Calculated properties

| Formula | Space group | System | Method | Result |
|---|---|---|---|---|
| ZrTi3Si8 | Cm | neutral Zr-on-Ti antisite (site 1 of 2), 24-atom cell, from the pure elements | SevenNet-l3i5 (machine-learned potential) | defect formation energy 0.04 eV |
| Na3VO4 | I-42m | (100) surface, 12.5 Å film | GGA-PBEsol | surface energy 0.77 J/m2 |